{"compound": "amorphous phase of In-Ga-Zn-O with 5:1:6 cation stoichiometry", "system": "Zn atom (neighbours O at 1.94, 1.98 and 2.03 Å; H at 1.64 Å; nearest metal Zn at 2.87 Å; 1.64 Å from the defect) at an O vacancy holding one H (charge +1; as H on metal; the missing O was bonded to 1 In and 2 Zn; nearest metals Zn at 1.9 Å, Zn at 2.0 Å, In at 2.3 Å, Zn at 2.8 Å and Zn at 3.1 Å)", "method": "LAK on r2SCAN geometries", "remark": "such values missed their lab check; a learned potential made the glass; includes a lasting rearrangement of the glass", "quadrupole coupling C_Q of ⁶⁷Zn [MHz]": 10.4, "field-gradient asymmetry η": 0.86}
{"compound": "single-layer PtS2 stacked on polar single-layer CuGaP2Se6", "system": "√3×√3 supercell stacked on 1×1 with a 30° rotation, lattice mismatch taken up by the polar layer, whose dipole points away from the PtS2 on its side without Cu", "method": "HSE06 on r2SCAN+rVV10 geometries", "remark": "not checked against measurements; the polarity is only the starting one, as the polar layer doesn't keep both", "calculated band gap [eV]": 1.40}
{"compound": "AlN(10-10) with one OH on each top Al and one H on each top N", "system": "recoil ejection of H from the surface, H recoil perpendicular to and away from the surface, outermost site, 1 H–O surface bond, cell area 0.93 nm², 0 K", "method": "HSE06 on r2SCAN geometries", "remark": "not checked against measurements", "frozen-atom removal energy (to take neutral H far away with every atom frozen) [eV]": 5.52}
{"compound": "CaF2", "space_group": "Fm-3m", "system": "P on F's site", "method": "DD-RSH-CAM", "zero phonon line (hole capture at charge +1) [eV]": 7.77, "relaxation energy (hole capture at charge +1) [eV]": 3.26, "mean phonon energy (hole capture at charge +1) [meV]": 34, "lower bound on the Huang Rhys factor (hole capture at charge +1)": 95.7, "classical barrier to nonradiative capture (hole capture at charge +1) [eV]": 1.57, "emission peak if radiative (hole capture at charge +1) [eV]": 4.52}
{"compound": "fcc Ir Σ9 (114)[1-10] symmetrical tilt grain boundary with Sn impurity", "system": "substitutional at the most open Ir site, one solute per 1.25 nm²", "method": "r2SCAN", "remark": "this method missed its lab check", "segregation energy from a substitutional site in bulk Ir (negative if bound) [eV]": -1.09}
{"compound": "carbon vacancy close to the interface between a SiO2 overlayer and 4H-SiC(1-100)", "system": "0.2 Å from interface 2 inside the 4H-SiC, coordinated by 1 O and 3 Si", "method": "HSE06", "remark": "one site in one model; the defect moves or rebonds away from this site; this method missed its lab check", "isotropic C-13 hyperfine coupling of the atom with the most spin (charge state +1) [MHz]": 79.4}
{"compound": "bare Ta(110) surface", "system": "ordered monolayer of the alcohol C10H5F17O (R-OH → RO* + ½ H2, R = 1H,1H,2H,2H-perfluorodecyl), surface density 3.72 molecules per nm², 2 in each cell", "method": "optB88-vdW on rev-vdW-DF2 geometries", "remark": "this kind of calculation missed its lab check; such changes were mostly too negative; noisy by about 0.05 eV", "change in work function on coating [eV]": -0.09}
{"compound": "C-type Dy2O3", "system": "Br dopant on an O site (BrO)", "method": "HSE06", "remark": "a lower state may be missing; the host's gap may be too narrow; this method missed its lab check; 4f levels left out", "transition level above valence band (+1/0) [eV]": 4.74, "transition level below conduction band (+1/0) [eV]": 0.73}
{"compound": "rutile TiO2 with 1 Ti replaced by P and 1 O by N in a supercell of 16 formula units", "system": "lowest-energy ordering found, stress-free Cm structure, ideal rutile setting with a ≤ b, clamped single-domain response at 0 K", "method": "PBEsol", "remark": "the same calculation in r2SCAN+rVV10 missed its lab check; the rutile cell is partly reconstructed; the rutile cell can't hold a distortion that may lower it; the cell is polar, so this may be a frozen ferroelectric's response; undoped rutile TiO2 comes out much too soft", "mean static permittivity": 117, "static permittivity along a": 73.0, "static permittivity along b": 80.7, "static permittivity along c": 199}
{"compound": "Ge2Ti", "space_group": "Fddd, #70", "system": "γ-line for a rigid shift of 1/2[01-1] on the (011) plane, 2.18 Å gap between the atomic planes sheared past each other, unit cell with b < a < c", "method": "r2SCAN", "slip vector length [Å]": 5.046}
{"compound": "monoclinic O2Zr", "space_group": "P2_1/c, #14", "system": "Te dopant on an O site (TeO), charge -1, spin 1/2, on the O site with 3 Zr at a mean 2.09 Å, about C1 symmetry, nucleus: Zr with 7 O at 2.04 to 2.39 Å and 1 Te at 3.41 Å, 4.12 Å from the atom with the most spin", "method": "DD-PBE0 on HSE06 geometries", "net spin on the atom (in its Voronoi cell) [electrons]": 0.025}
{"compound": "antiferrodistortive O3SrTi", "system": "vacancy on the Sr sublattice (VSr), net spin moment: 1 μB for charge -1, 0 μB for charge -2", "method": "DD-r2SCAN", "remark": "one charge is never the lowest (negative U); depends on the cell's size; may include a distortion of the host itself", "mass-weighted displacement ΔQ between the charge states (-1/-2) [amu^½ Å]": 4.58, "largest displacement of an atom between the charge states (-1/-2) [Å]": 0.26}
{"compound": "one Hf atom on an unsupported 1H-MoS2 monolayer in which a single Mo is replaced with Re", "method": "r2SCAN+rVV10", "remark": "not checked against measurements; a lower state that displaces an atom of the sheet isn't counted", "barrier to pass through the sheet from its deepest site [eV]": 2.28}
{"compound": "CH2CCHCCH adsorbed on Sc/Si-terminated ScSi(010) (axes c < a < b)", "method": "optB88-vdW//rev-vdW-DF2", "remark": "the same calculation in rev-vdW-DF2 missed its lab check", "adsorption energy (negative if bound) [eV]": -3.62, "formation energy (against CH4(g) and H2(g)) [eV]": 5.62}
{"compound": "MoCl5 on clean β-Si3N4(0001)", "system": "coverage 0.67 per nm², reacted: split into MoCl3 (on N and Si) and 2 × Cl (on Si), 2 Mo-Cl bonds opened", "method": "RPBE-D3//r2SCAN+rVV10", "remark": "not checked against measurements; the surface is metastable, as it has a lower form; other products may be lower", "reactive adsorption energy from the gas (negative if exothermic) [eV]": -6.67}
{"compound": "pristine NiSi(010) in the Pnma setting with b as the smallest lattice parameter", "system": "O atom (bonded to C and Ti, and to Si of the surface; one of 2 alike) of intact adsorbed Ti(OiPr)4, θ = 0.44 nm⁻²", "method": "r2SCAN ΔSCF on r2SCAN+rVV10 geometries", "remark": "its lab check passed, but had no case like this; the thin slab distorts; the surface is metastable, as it has a lower form; partly dissociated, with a bond stretched by over 18%", "core-level O 1s binding energy (from the Fermi level, calibrated to one measured line) [eV]": 532.25}
{"compound": "amorphous SiO2 bearing 4.1 OH groups per square nanometer", "system": "F atom (in F2Si; bonded to Si; one of 2 alike) of the adsorbed product of the step O-H* + O-SiF3* → (O)2SiF2* + HF (earlier: SiF4 binds at O-H and loses F as HF), θ = 0.69 nm⁻²", "method": "PBEsol ΔSCF on r2SCAN+rVV10 geometries", "remark": "not checked against measurements; one small patch, and a learned potential made the glass; the surface is metastable, as it has a lower form; the product may have lower forms", "core-level F 1s binding-energy shift (relative to F bonded to Si in gaseous SiF4) [eV]": -1.31}
{"compound": "cubic O3Y2", "space_group": "Ia-3, #206", "system": "pair made of a N dopant on an O site and a Si dopant on an Y site (NO–SiY), charge +4, C1 symmetry, atom: the defect's N, with 2 O, 1 Si and 2 Y as neighbours", "method": "r2SCAN", "on-site force constant (stiffest axis, with all other atoms held) [eV/Å²]": 34.5, "on-site force constant (middle axis, with all other atoms held) [eV/Å²]": 16.1, "on-site force constant (softest axis, with all other atoms held) [eV/Å²]": 14.5}
{"compound": "O interstitial near the amorphous Al2O3/amorphous SiO2 interface", "system": "in a-Al2O3, 3.4 Å from interface 1, nearest neighbours 1 O + 1 Si (q = +1) and 2 Si (q = -2)", "method": "HISS", "remark": "one site in one model; a metastable level in HSE06; the defect moves or rebonds away from this site; its depth differs with its charge; the same calculation in HSE06 missed its lab check", "transition level above valence band of amorphous Al2O3 (0/-1) [eV]": 3.49}
{"compound": "In_Ta substitutional defect in amorphous TaB2", "system": "averaged over the different sites", "method": "RPBE on r2SCAN geometries", "remark": "not checked against measurements; a learned potential made the glass", "substitution energy (against bulk In and bulk Ta) [eV]": 4.02}
{"compound": "wurtzite GaN", "space_group": "P63mc", "system": "Mg on Ga's site next to interstitial F, charge 0, atom: F with 1 N at 1.51 Å and 1 Mg at 1.86 Å, part of the defect", "method": "r2SCAN ΔSCF", "remark": "such values missed their lab check, which had only other elements", "core-level F 1s binding-energy shift (relative to F on N's site at charge +2) [eV]": -0.68, "initial-state part of the F 1s shift (relative to F on N's site at charge +2) [eV]": -0.60, "final-state (screening) part of the F 1s shift (relative to F on N's site at charge +2) [eV]": -0.08}
{"compound": "3C-CSi", "space_group": "F-43m, #216", "system": "pair made of a P dopant on a Si site and a vacancy on the Si sublattice (PSi–VSi), 3C polytype, charge -1, spin 1, about Cs symmetry, nucleus: C with 3 Si at 1.82 to 1.83 Å, 3.32 Å from the atom with the most spin", "method": "HSE06", "principal ¹³C hyperfine value (smallest in size) [MHz]": 42.4, "principal ¹³C hyperfine value (middle in size) [MHz]": 43.2, "principal ¹³C hyperfine value (largest in size) [MHz]": 110, "core-polarization part of the isotropic ¹³C hyperfine coupling [MHz]": -25.5}
{"compound": "Hf/1H-WSe2 free-standing monolayer with two adjacent top-face Se monovacancies (one Hf atom)", "method": "RPBE on r2SCAN+rVV10 geometries", "remark": "the same calculation in r2SCAN+rVV10 missed its lab check", "binding energy (at its deepest site, against the free atom, positive if bound) [eV]": 5.60, "energy relative to the free atom (at the transition state for passing through) [eV]": -1.38, "energy relative to an adatom on the pristine sheet (at its deepest site) [eV]": -4.61, "energy relative to an adatom on the pristine sheet (at the transition state for passing through) [eV]": -0.40}
{"compound": "diamond-cubic Ge", "space_group": "Fd-3m, #227", "system": "Li interstitial (Li_i), experimental lattice constant, charge state +1, Td symmetry", "method": "r2SCAN", "mean distance from Li to 4 Ge neighbours (for the defect's Li, 64-site cell, one k-point) [Å]": 2.532, "net spin moment [μB]": 0}
{"compound": "rutile GeO2", "space_group": "P42/mnm", "system": "Y on Ge's site, charge +1, spin 1, about C2v symmetry, nucleus: Ge with 6 O at 1.83 to 1.98 Å, 1.98 Å from the atom with the most spin, mean of 2 alike", "method": "PBEsol on HSE06 geometries", "remark": "not a gapped ground state in this method; the isotropic part lacks core polarization", "isotropic ⁷³Ge hyperfine coupling a [MHz]": 3.49, "axial ⁷³Ge hyperfine coupling b (A∥ = a + 2b) [MHz]": 0.06}
{"compound": "aqueous cleavage of the Si-O bond of Si-OH at a bridgehead of the cage Si(OSiH2O)3SiH (a cluster model of SiO2) by acid hydrolysis with H3O⁺", "system": "1 M etchant, 3 more waters treated explicitly, associative channel", "method": "PBE0-D3(BJ)/SMD//B3LYP-D4", "remark": "this method missed its lab check; in ωB97M-V/SMD it lies below a neighboring minimum, so is no barrier from that side; probably too high, as the hydronium must stay beside the bond", "Gibbs energy of the first transition state relative to the separated reactants (Si-O forms and H transfer, 25 °C) [kJ/mol]": 79.8, "Gibbs energy of the second transition state relative to the separated reactants (Si-O breaks and H transfer, 25 °C) [kJ/mol]": 81.8}
{"compound": "F adatom at the Se surface of suspended single-layer Janus 2H-WSSe", "method": "rev-vdW-DF2", "remark": "a carrier spreads over the cell; its spin or shape changed in this method; such values missed their lab check", "transition level above valence band (+1/0) [eV]": -0.36, "transition level below conduction band (+1/0) [eV]": 2.11, "transition level relative to the vacuum level (+1/0) [eV]": -6.00, "transition level above valence band (0/-1) [eV]": 0.46, "transition level below conduction band (0/-1) [eV]": 1.28, "transition level relative to the vacuum level (0/-1) [eV]": -5.18}
{"compound": "hydroxylated monoclinic HfO2(-111) with terminal and bridging OH densities of 2.3 and 2.3 nm⁻² respectively", "system": "band of the bend of OH bonded to Hf and Mo (mixed with the Hf-O stretch of OH bonded to Hf and Mo; the lower in wavenumber of 2 such; one mode per cell) at the reacting site after the step O-MoF5* + H2O → O-MoF4(OH)* + HF (earlier: MoF6 binds at O-H and loses F as HF), cell area 1.3 nm²", "method": "r2SCAN+rVV10", "remark": "such values missed their lab check in r2SCAN+rVV10; other bonds also changed, which the equation doesn't show; the product may have lower forms; less sure, as it couples to atoms that were held", "harmonic wavenumber [cm-1]": 418}
{"compound": "Si DB backed by three O atoms near the Si0.75Ge0.25(110)/SiO2 interface, Si0.75Ge0.25 strained to Si", "system": "4.3 Å into the amorphous SiO2 from interface 2, total charge 0, reaction: Si-Cl + H2O → Si-OH + HCl", "method": "HSE06 + transition-state theory with a kT/h prefactor", "remark": "one path at one site in one model; an end point may not be fully relaxed; not checked against measurements", "log10 of the zero-point-corrected reverse rate per second (at 125 °C)": 5.8, "log10 of the zero-point-corrected reverse rate per second (at 400 °C)": 9.0}
{"compound": "amorphous Ga-Zn oxide (Ga:Zn = 1:2)", "system": "Ga atom (with a share of the trapped electrons; neighbours O at 1.91, 1.93 and 2.00 Å; nearest metal Zn at 2.47 Å; 1.42 Å from the defect) at an O vacancy (charge 0; the missing O was bonded to 1 Ga and 3 Zn; nearest metals Ga at 1.4 Å, Zn at 2.0 Å, Zn at 2.4 Å, Zn at 2.5 Å and Ga at 3.4 Å)", "method": "r2SCAN", "remark": "such values missed their lab check; a learned potential made the glass; includes a lasting rearrangement of the glass", "quadrupole coupling C_Q of ⁷¹Ga [MHz]": -26.9, "field-gradient asymmetry η": 0.66}
{"compound": "tetragonal (P42/nmc) Hf0.5Zr0.5O2 with La on 6.25% of the cation sites, Gd on 6.25% of the cation sites and compensating vacancies on 3.12% of the O sites", "system": "stress-free, one quasi-random Hf14Zr14La2Gd2O62 cell", "method": "r2SCAN", "remark": "the same calculation in r2SCAN+rVV10 missed its lab check; the tetragonal cell has distorted in this method", "energy relative to the polar Pca21 phase [meV per formula unit]": -14.7}
{"compound": "ZrSiO4", "space_group": "I41/amd", "system": "Mo on Si's site", "method": "HSE06", "highest stable charge [e]": 2}